First-principles data

- oxygen adatom on the (211) face of rhodium with a pre-existing C5H5 adlayer of 1.7 rings per nm², cell cross-section 1.78 nm^2: rev-vdW-DF2 (remark: the search may have missed a lower arrangement of the layer) shortest adsorbate-to-substrate O–Rh bond distance 1.88 Å